Simulation summary

Calculations on a surface Ti atom (bonded to 7 Si, and to O of the adsorbate; 0.1 Å above the adsorbate-free surface's top heavy atom) beside intact adsorbed AlMe2(OiPr) on clean C54-TiSi2(001) slab (0.64 nm⁻² coverage) with r2SCAN ΔSCF on r2SCAN+rVV10 geometries (remark: its lab check passed, but had no case like this; the thin slab distorts; the surface is metastable, as it has a lower form; its calibration, in a metal, may not carry over; a bond of the surface opens) yield a Ti 2p3/2 core-level binding energy (CLBE, Fermi-level reference, aligned to one measured peak) of 454.17 eV.
With PBEsol ΔSCF on r2SCAN+rVV10 geometries, we obtain for a surface Ti atom (bonded to 5 N, and to Cl of the adsorbate; 0.1 Å above the adsorbate-free surface's top heavy atom; one of 2 alike) beside reacted Cl2 (split into 2 × Cl (on Ti)) on clean TiN(100) (0.86 nm⁻² coverage) (remark: its lab check passed, but had no case like this; its calibration, in a metal, may not carry over; other products may be lower) a Ti 2p3/2 core-level binding energy (CLBE, Fermi-level reference, aligned to one measured peak) of 455.27 eV.
Calculations on a Ti atom (bonded to 4 I, and to N of the surface) of intact adsorbed TiI4 on β-Si3N4(0001) slab terminated by 6.0 NH2 and 6.0 NH per square nanometer of surface (0.67 nm⁻² coverage) with r2SCAN ΔSCF on r2SCAN+rVV10 geometries (remark: its lab check passed, but had no case like this; its calibration, in a metal, may not carry over; a bond of the surface opens; less sure, as electrons probably drifted into a level that the hole pulls down; less sure for a transition metal in a compound) yield a binding energy Eb of the titanium 2p3/2 level with respect to the vacuum level of the surface without adsorbates (calibrated to one measured line) of 460.11 eV.
Calculations on a Ti atom (bonded to 6 N at 1.87 to 2.42 Å and 1 O at 2.10 Å; bonded to the added N; 0.3 Å outside the electrode's outer plane) at interstitial N (1.7 Å into the monoclinic HfO2(010) from the electrode's outer plane) in a stack of monoclinic HfO2(010) between TiN(001) electrodes with 3.7 more O per nm² with PBEsol ΔSCF on r2SCAN geometries (remark: atoms' shifts narrowly missed their lab check; one small model of the interface; includes a wider rearrangement of the stack) yield a Ti 2p3/2 core-electron binding energy (CEBE) from the Fermi level, with one-line calibration to experiment of 456.16 eV, a Ti 2p core-level shift relative to the mean binding energy inside the defect-free electrode of 0.73 eV, a ΔE_init(Ti 2p) relative to the mean binding energy inside the electrode of the defect-free cell of 0.46 eV and a core-hole relaxation part of the Ti 2p chemical shift with respect to the average line inside the electrode in the pristine structure of 0.27 eV.
Calculations on a surface Ti atom (bonded to 4 O, and to O of the adsorbate; 1.5 Å below the adsorbate-free surface's top heavy atom) beside the adsorbed product of the step OH* + CF3COOH → O2CCF3* + H2O on hydroxylated anatase TiO2(001) surface (4.7 terminal OH/nm²) (0.78 nm⁻² coverage) with HSE06 ΔSCF on r2SCAN+rVV10 geometries (remark: its lab check passed, but had no case like this; the real surface's full reconstruction is left out; its calibration, in a metal, may not carry over; the product may have lower forms; less sure for a transition metal in a compound) yield a binding energy Eb of the titanium 2p3/2 level with respect to the vacuum level of the surface without adsorbates (calibrated to one measured line) of 463.73 eV.
Calculations on a Ti atom (bonded to 3 N at 2.05 to 2.14 Å, 1 O at 2.19 Å and 1 Hf at 3.46 Å; in the electrode's outer plane that the polarization points away from) in a stack of orthorhombic Hf0.5Zr0.5O2 between TiN(111) electrodes with r2SCAN ΔSCF (remark: atoms' shifts narrowly missed their lab check; one small model of the interface; the stack's own moments are left out) yield a Ti 2p3/2 core-electron binding energy (CEBE) from the Fermi level, with one-line calibration to experiment of 454.68 eV and a Ti 2p CLS vs. mean BE inside the electrode of -0.44 eV.
Calculations on a Ti atom (bonded to 4 F, and to Co of the surface) of intact adsorbed TiF4 on bare CoSi2(111), ending in a Si-Co-Si trilayer (coverage 0.91 per nm²) with r2SCAN ΔSCF on r2SCAN+rVV10 geometries (remark: its lab check passed, but had no case like this; its calibration, in a metal, may not carry over; less sure for a transition metal in a compound) yield a Ti 2p3/2 core-level binding energy (CLBE, Fermi-level reference, aligned to one measured peak) of 455.98 eV.
With RPBE ΔSCF on r2SCAN+rVV10 geometries, we obtain for a Ti atom (in C6H18N3Ti; bonded to 3 N, and to 2 Mo of the surface) of the adsorbed product of the step Ti(NMe2)4 → Ti(NMe2)3* + NMe2* on clean Mo(110) surface (0.89 nm⁻² coverage) (remark: its lab check passed, but had no case like this; its calibration, in a metal, may not carry over; the product may have lower forms; less sure for a transition metal in a compound) a Ti 2p3/2 core-level binding energy (CLBE, Fermi-level reference, aligned to one measured peak) of 454.39 eV.
Calculations on a Ti atom (bonded to 4 I, and to Ni of the surface) of intact adsorbed TiI4 on bare NiAl(110) (coverage 1.08 per nm²) with r2SCAN ΔSCF on r2SCAN+rVV10 geometries (remark: its lab check passed, but had no case like this; its calibration, in a metal, may not carry over; at best metastable, as a reacted form is lower; less sure for a transition metal in a compound) yield a Ti 2p3/2 core-level binding energy (CLBE, Fermi-level reference, aligned to one measured peak) of 454.69 eV.
Calculations on a Ti atom (in C4H12N2Ti; bonded to 2 N, and to 4 Ru of the surface) of the adsorbed product of the step Ti(NMe2)3* → Ti(NMe2)2* + NMe2* (earlier: Ti(NMe2)4 dissociates at its bond to NMe2) on bare Ru(0001) (coverage 0.99 per nm²) with r2SCAN ΔSCF on r2SCAN+rVV10 geometries (remark: its lab check passed, but had no case like this; its calibration, in a metal, may not carry over; the product may have lower forms; less sure for a transition metal in a compound) yield a Ti 2p3/2 core-level binding energy (CLBE, Fermi-level reference, aligned to one measured peak) of 454.26 eV.
Calculations on a Ti atom (bonded to 4 Br, and to 3 O of the surface) of intact adsorbed TiBr4 on hydroxylated α-Al2O3(0001) surface with 15.3 bridging OH groups per nm² (0.73 nm⁻² coverage) with PBEsol ΔSCF on r2SCAN+rVV10 geometries (remark: its lab check passed, but had no case like this; its calibration, in a metal, may not carry over; less sure, as electrons probably drifted into a level that the hole pulls down; less sure for a transition metal in a compound) yield a binding energy Eb of the titanium 2p3/2 level with respect to the vacuum level of the surface without adsorbates (calibrated to one measured line) of 461.45 eV.